orthorhombic silver gallium disulfide (Pmn21, No. 31) by hybrid DFT (HSE06) -> calculated electronic band gap 0.76 eV [observed: AgGaS2 (I-42d): band gap = 2.73 eV (direct)]
Ca3Mg3In2Ga (P-62m) by DFT (r2SCAN) -> calculated electronic band gap 0.00 eV
Hf6Fe5Ni (Immm), (001) surface, 13.2 Å film by DFT (PBEsol) -> calculated electronic band gap 0.00 eV
orthorhombic ordered Ta0.5Nb0.5Au2 (Cmmm, No. 65) by hybrid DFT (HSE06) -> calculated electronic band gap 0.00 eV